Computed values

Within DFT (LDA), substitutional ruthenium on the platinum site (RuPt) in 1T-platinum disulphide (on 1 of 9 sublattice sites) is found to have a computed ε(lowest unoccupied) − ε(highest occupied) of 0.000 eV.